Compound  Space group  Theory  Result
NaCu$_{3}$Te$_{2}$  R$\bar{3}$m  r2SCAN  average net Bader charge per Na atom 0.84 e; average net Bader charge per Cu atom 0.18 e; average net Bader charge per Te atom -0.70 e
CeCd$_{3}$P$_{3}$  P6$_{3}$/mmc  r2SCAN  average net Bader charge per Ce atom 1.68 e; average net Bader charge per Cd atom 0.61 e; average net Bader charge per P atom -1.17 e
Ni$_{3}$Ti$_{3}$Te$_{2}$O$_{16}$  Cm  r²SCAN+U  average net Bader charge per Ni atom 1.44 e; average net Bader charge per Ti atom 2.38 e; average net Bader charge per Te atom 3.43 e; average net Bader charge per O atom -1.14 e
BaMgZn4Al2  R-3m  r2SCAN  average net Bader charge per Ba atom 1.18 e; average net Bader charge per Mg atom 1.57 e; average net Bader charge per Zn atom -0.97 e; average net Bader charge per Al atom 0.56 e